DFT results

r2SCAN run on K6CdO4 (P63mc, #186) finished: pressure derivative of the band gap = 88.6 meV/GPa, calculated hydrostatic deformation potential of the gap (dE_g/dlnV) = -3.45 eV, calculated dE_g^dir/d ln V = -3.55 eV, bulk modulus = 38.9 GPa
r2SCAN+rVV10 run on C18H10CrO5 (P-1, #2) finished: conduction-band effective mass = 4.70 m_0
r2SCAN+rVV10 run on AgIn5S8 (P-42m, #111) finished: pressure derivative of the band gap = 20.8 meV/GPa, calculated hydrostatic deformation potential of the gap (dE_g/dlnV) = -0.70 eV, calculated dE_g^dir/d ln V = -0.31 eV, bulk modulus = 33.7 GPa; vs experimental value: AgIn5S8 (spinel, Fd-3m): pressure slope of the gap 47 meV/GPa (298 K, indirect gap, optical absorption)
r2SCAN+rVV10 shifted to the HSE06 gap run on NpI2Cl5 (P-1, #2) finished: static index of refraction (electronic only) = 2.74, high-frequency dielectric constant = 7.50, 589 nm refractive index = 1.96, Δn (long-wavelength limit) = 1.545, double refraction for 589 nm light = 1.521, absorption threshold for vertical transitions at α = 1 μm⁻¹ = 0.86 eV
r2SCAN run on Rb4La3PuO8 (R-3m) finished: magnitude of m_s(Pu) with SOC = 4.24 μ_B, net spin magnetisation including spin-orbit coupling = 4.85 μB per formula unit
r2SCAN run on Y2Cu3Zn4 (Fmmm, #69) (remark: elastically unstable) finished: density = 7.02 g/cm^3
r2SCAN run on Ca3Pd2Ge7 (Cmmm, #65) finished: cell volume per atom = 20 Å^3/atom
r2SCAN run on YAgAl (C2/m, #12) finished: real relative permittivity (n² − k²) at 633 nm = -5.2, imaginary part of the dielectric constant at a wavelength of 633 nm = 13